Sb4As2TeSe3 (space group Cm) by DFT (LDA) (remark: doubtful: it includes the strain energy of another functional's geometry) → energy of mixing from Sb2AsTe2 and Sb2AsSe2 in the C2/m structure 12.27 meV/atom